First-principles data

Al2AsSb [R-3m], Sn incorporated on the Sb sublattice, 1 out of 13 by AM05 -> near-Fermi-level density of states (DOS, window half-width ≈ 0.4 eV) 0.356 states/eV per atom
MgV4O8 (magnesium vanadium oxide) [Pm], neutral Mg-on-vanadium antisite defect (site 4 of 4), supercell of 26 atoms by DFT-PBEsol -> near-Fermi-level density of states (DOS, window half-width ≈ 0.4 eV) 0.430 states/eV per atom, total spin magnetic moment of the cell 9 μ_B, largest on-site spin moment 1.200 μ_B
TiS [P-6m2], Mo substituting for Ti, 1 in 18 by SOGGA -> near-Fermi-level density of states (DOS, window half-width ≈ 0.4 eV) 0.392 states/eV per atom
MgPtPdAg intermetallic [Pmmm], neutral Ag-on-Pt antisite defect, supercell of 32 atoms by DFT-HSE06 -> near-Fermi-level density of states (DOS, window half-width ≈ 0.4 eV) 0.253 states/eV per atom
Nb4WC2N3 [P-6m2], neutral missing W atom, supercell of 40 atoms by DFT-HSE06 -> near-Fermi-level density of states (DOS, window half-width ≈ 0.4 eV) 0.368 states/eV per atom
Sc5TeSe5 [P-1], Cl incorporated on the Se sublattice (site 3 of 3), 1 out of 15 by DFT-HSE06 -> near-Fermi-level density of states (DOS, window half-width ≈ 0.4 eV) 0.369 states/eV per atom
ScZnSn [Pnma] by DFT-PBEsol -> near-Fermi-level density of states (DOS, window half-width ≈ 0.4 eV) 0.525 states/eV per atom, polycrystalline shear modulus in the Voigt-Reuss-Hill approximation 35.72 GPa, Hill Young's modulus E_H 93.08 GPa, ν_H 0.303, polycrystalline longitudinal elastic wave velocity v_l 4.418 km/s, transverse elastic wave velocity in the polycrystal 2.349 km/s
NiAs-type titanium(II) selenide [P63/mmc], Zn incorporated on the Ti sublattice, 1 out of 18 by HISS -> near-Fermi-level density of states (DOS, window half-width ≈ 0.4 eV) 0.451 states/eV per atom
TiAu2Sn intermetallic [P4/mmm], neutral Sn-on-Au antisite defect, supercell of 32 atoms by rev-vdW-DF2 -> near-Fermi-level density of states (DOS, window half-width ≈ 0.4 eV) 0.647 states/eV per atom
YTaN2 (yttrium tantalum nitride) [R-3m], Lu incorporated on the Y sublattice, 1 out of 7 by DFT-PBEsol -> near-Fermi-level density of states (DOS, window half-width ≈ 0.4 eV) 0.325 states/eV per atom
WMo5N6 (tungsten molybdenum nitride) [R32], Zr incorporated on the Mo sublattice (site 1 of 3), 1 out of 20 by DFT-HSE06 (remark: doubtful: the cell isn't fully relaxed) -> near-Fermi-level density of states (DOS, window half-width ≈ 0.4 eV) 0.422 states/eV per atom
ZrIrPdAl intermetallic [F-43m] by DFT-PBEsol -> near-Fermi-level density of states (DOS, window half-width ≈ 0.4 eV) 0.577 states/eV per atom
Y2Ge [P31m], Al substituting for Ge (site 2 of 2), 1 in 9 by MS-PBEl -> near-Fermi-level density of states (DOS, window half-width ≈ 0.4 eV) 1.167 states/eV per atom
6R-tantalum(IV) sulfide [R3m], Sb incorporated on the S sublattice (site 1 of 4), 1 out of 16 by vdW-DF2 (remark: doubtful: the cells may differ in a second way, such as a distortion that only some of them made, so their differences needn't come from the stated change) -> near-Fermi-level density of states (DOS, window half-width ≈ 0.4 eV) 0.538 states/eV per atom
NbPdGe [P-62m], neutral Ge vacancy (next to 6 Nb and 3 Pd), 27-atom cell by r2SCAN+SOC -> near-Fermi-level density of states (DOS, window half-width ≈ 0.4 eV) 0.657 states/eV per atom
Au4Ag intermetallic [I4/mmm], neutral Ag-on-Au antisite defect (next to 4 Ag and 8 Au), supercell of 25 atoms by DFT-HSE06 -> near-Fermi-level density of states (DOS, window half-width ≈ 0.4 eV) 0.216 states/eV per atom